Calculated properties

| Formula | Symmetry | Theory | Density [g/cc] | Mean distance to the closest neighbouring atom [angstrom] | Cell length a [angstrom] | Unit-cell edge length b [angstrom] | c lattice constant [angstrom] | Minimum distance from Ag to any other atom [angstrom] |
|---|---|---|---|---|---|---|---|---|
| Ag<sub>3</sub>Cd | #62 | r²SCAN | 10.05 | 2.909 | 5.109 | 9.624 | 5.859 | 2.891 |